Calculated properties

[r2SCAN, calibrated] tetragonal Fe1 In1 Li2 O4 in #119: Mössbauer isomer shift (IS) of iron-57 = 0.49 mm/s